HSE06 hybrid DFT gives wurtzite GaAs a calculated smallest valence-to-conduction band gap at the same k-point of 1.415 eV. Measurements on GaAs (F-43m) find a band gap of 1.43 eV (bulk).
WC predicts that omega-phase Ti (+1% uniaxial strain along [11-20], other dimensions held) has a DOS near E_F (about ±0.2 eV) of 1.000 states/eV per atom and an avg. Fermi velocity v_F of 2.153 10⁵ m/s.